Task: estimate the rev-vdW-DF2//r²SCAN+rVV10 result for the reaction O-SiH2(NEt2)* + O3 → O-SiH(NEt2)(OOOH)* (oxidant's insertion; following O-H* + SiH2(NEt2)2 → O-SiH2(NEt2)* + HNEt2; the grafted Si is bonded to one O of the surface) on hydroxylated (101) surface of α-cristobalite SiO₂, 4.9 OH nm⁻², all single silanols (1.63 nm² surface cell) (remark: not checked against measurements).
Answer: ΔE_ads before reaction (negative if bound) -0.49 eV, reaction energy relative to the separated reactants -3.27 eV and ΔE_rxn from the separated reactants to the product, at the most favourable site found -3.55 eV